First-principles data

PET-OMat-S (machine-learned potential) run on intermetallic Ba2Ir2Al7In (P2/m) finished: S-wave velocity of the polycrystalline material = 2.584 km s⁻¹, θD^el = 301.5 K